[r2SCAN] MgCu2-type erbium dialuminide: V/N = 20 A^3/atom